formula  space group  system  functional  substitutional energy [eV]
Ca-Pd-Zn compound Ca2Pd3Zn  R-3m  substitutional yttrium impurity at the calcium site, 1-in-8 replacement  r²SCAN+SOC  -0.22